tetragonal Y4MgIn3 (space group I4/mmm, tetragonal) | r2SCAN | mean Bader atomic volume of yttrium 19.5 Å³ | mean Bader atomic volume of magnesium 20.3 Å³ | mean Bader atomic volume of indium 38.1 Å³
TlAgNpSe3 (space group Cmcm) | r2SCAN+rVV10 | mean Bader atomic volume of thallium 29.4 Å³ | mean Bader atomic volume of silver 19.7 Å³ | mean Bader atomic volume of neptunium 20.1 Å³ | mean Bader atomic volume of selenium 30.0 Å³
tetragonal In9SnTe6 (space group I4/m, tetragonal) | r2SCAN+rVV10 | mean Bader atomic volume of indium 26.1 Å³ | mean Bader atomic volume of tin 23.5 Å³ | mean Bader atomic volume of tellurium 36.9 Å³
monoclinic SrNiGe (space group C2/m, monoclinic) | r2SCAN | mean Bader atomic volume of strontium 20.5 Å³ | mean Bader atomic volume of nickel 18.4 Å³ | mean Bader atomic volume of germanium 29.0 Å³